{"formula": "Mg4SeTe3", "sg": "P3m1", "xc": "SCAN", "electron band mass [mₑ]": 0.23}
{"formula": "MgCd2ZnS4", "sg": "Cm", "xc": "PBEsol", "electron band mass [mₑ]": 0.17}
{"formula": "Bi4Se3Te3", "sg": "Pm", "case": "+1.5% biaxial strain in the (001) plane", "xc": "PBE+D3(BJ)", "remark": "doubtful: the k-points may have missed a band edge, or a crossing of bands", "electron band mass [mₑ]": 0.15}
{"formula": "SnGe3O8", "sg": "P2", "case": "uniaxially strained by -1% along [001]", "xc": "optB88-vdW", "electron band mass [mₑ]": 0.17}